Computed values

compound  system  theory  remark  harmonic wavenumber [cm-1]
(101)-oriented alpha-cristobalite SiO2 with 4.9 Q3 Si-OH surface sites per nm²  band of the symmetric Mo-Cl stretch of Cl bonded to Mo (one mode per cell) at the reacting site before the step O-MoCl4* + H2S → O-MoCl3(SH)* + HCl (earlier: MoCl5 binds at O-H and loses Cl as HCl), 1.6 nm² cell  DFT-PBEsol  such values missed their lab check in r2SCAN+rVV10  403